Computed values

When La4AsTe3 in Cmmm, orthorhombic is calculated with r2SCAN+rVV10, the interband imaginary permittivity ε″ at 3 eV is 4.1 and the interband imaginary permittivity ε″ at 5 eV is 9.3.

When BaPt6Al12 in R-3m is calculated with r2SCAN, the electric field gradient Vzz at Ba is 5.03 ×10²¹ V/m², the η of the EFG at Ba is 0.00, the modulus of the barium nuclear quadrupole coupling e²Qq/h is 28.7 MHz and the highest ν_NQR(Ba) is 14.3 MHz.

When C6H4BaN2O5 in P-1, triclinic is calculated with r2SCAN+rVV10, the shear elastic modulus is 9.7 GPa, the Young modulus is 25.9 GPa, the transverse contraction ratio is 0.34, the calculated density is 2.62 g/cm³, the bulk modulus (K) is 25.0 GPa and the Ranganathan–Ostoja-Starzewski anisotropy index is 1.7.

We ran HSE06 on C6H5BKN3 in P-1, triclinic and found that its theoretical smallest direct gap is 5.88 eV and its theoretical fundamental gap including spin–orbit effects is 5.84 eV.

We ran r2SCAN+rVV10 on CsCdHSe2 in Cmme, orthorhombic and found that its shortest H–Se bond length is 1.80 Å, its shortest Cd–Se bond length is 2.66 Å and its shortest Cs–Se bond length is 3.53 Å.

We ran r2SCAN on Rh2Te in Pnma, orthorhombic and found that its ΔHf is -0.18 eV/atom.

We ran r2SCAN on MgZrRhAl in F-43m, cubic and found that its bulk-to-shear modulus ratio is 2.20, its speed of longitudinal sound waves is 5.90 km s⁻¹, its speed of sound (transverse waves) is 3.14 km s⁻¹, its average sound velocity is 3.50 km s⁻¹, its Debye temperature θD is 409 K and its minimal lattice thermal conductivity (k_min) is 1.0 W m-1 K-1.

When Zr3MoAl8 in R3m, rhombohedral is calculated with r2SCAN, the mean Zr Bader volume is 16.5 Å³, the mean Mo Bader volume is 21.9 Å³ and the mean Al Bader volume is 16.3 Å³.

We ran r2SCAN on Ba2Pd3AuGe4 in P-4m2 and found that its mean Bader charge on barium atoms is 1.28 e, its mean Bader charge on palladium atoms is -0.62 e, its mean Bader charge on gold atoms is -0.71 e and its mean Bader charge on germanium atoms is 0.00 e.

When RbPdAsS4 in I4/mcm is calculated with r2SCAN+rVV10, the atomic volume is 29.0 Å³ per atom.

When Co2NiPdAl4 in R-3m, rhombohedral is calculated with r2SCAN, the Co 3d partial density of states at the Fermi level per eV per Co atom is 0.27, the Ni 3d partial density of states at the Fermi level per eV per Ni atom is 0.15, the Pd 4d partial density of states at the Fermi level per eV per Pd atom is 0.097 and the Al 3p partial density of states at the Fermi level per eV per Al atom is 0.15.

We ran r2SCAN on CaYPdPt in F-43m and found that its bulk modulus B0 is 90 GPa.

When C10H20MoN2O2 in P-1, triclinic is calculated with HSE06, the theoretical band gap is 3.07 eV.

We ran r2SCAN on Mg2RhTe in Cmcm and found that its Rh 4d partial density of states at the Fermi level per eV per Rh atom is 0.38, its Te 5s partial density of states at the Fermi level per eV per Te atom is 0.005 and its Te 5p partial density of states at the Fermi level per eV per Te atom is 0.19.

When Zr4CuInC2 in P-6m2, hexagonal is calculated with r2SCAN, the average interband dielectric loss factor ε″ over the 800–2500 nm band is 35.

When FrAuPaTe3 in Cmcm is calculated with r2SCAN+rVV10 shifted to the HSE06 gap, the n(0) is 2.68, the ion-clamped dielectric constant is 7.17, the n at 589 nm is 2.91, the optical birefringence (λ → ∞) is 0.275, the birefringence at 589 nm is 0.307 and the direct-transition absorption onset at α = 1 × 10⁴ cm⁻¹ is 1.72 eV.